DFT results

At the r²SCAN level, orthorhombic YNiZn₂ [Cmcm] shows an average volume per atom of 16.7 Å^3/atom.